Formula; Symmetry; Case; Functional; Remark; Result
monoclinic AuBa2N2; #15; -; r2SCAN+D4; -; energy of formation -0.71 eV/atom
(311) cubic La3Sb surface; #221; 8.9 Å thick layer; DFT-PBEsol; -; density of states within about 0.2 eV of the Fermi level 1.366 states/eV per atom
tetragonal magnesium acetylide; #136; Mo-on-Mg substitution, site fraction 1/16; DFT-r2SCAN; -; net spin moment of the cell 2 μB
cubic ZnNi4Sc; #216; -; AM05; -; density of states within about 0.4 eV of the Fermi level 0.778 states/eV per atom
Nb3W3Ga2; R32; -; LAK; doubtful: it includes the strain energy of another functional's geometry; energy of formation -0.05 eV/atom
tetragonal CuRhHf4; #123; neutral vacancy on the Hf sublattice (next to 4 Cu and 9 Hf), calculated in a cell of 24 atoms; r2SCAN+SOC; -; density of states within about 0.4 eV of the Fermi level 0.831 states/eV per atom
trigonal RhNaK2H6; #164; neutral vacancy on the H sublattice, calculated in a cell of 30 atoms; Hartree-Fock; -; calculated gap between filled and empty levels 7.484 eV
monoclinic VNa3Br6; #5; -; r2SCAN+D3(BJ)-ATM; -; largest spin moment on one atom 1.922 μB